First-principles data

We ran DFT-LDA on orthorhombic ZnRbKSe₂ (space group Ima2) and found that its mean electron mass is 0.21 electron masses.

When Li2GaAlSe2S2 (space group C2) is calculated with r²SCAN, the mean electron mass is 0.27 electron masses.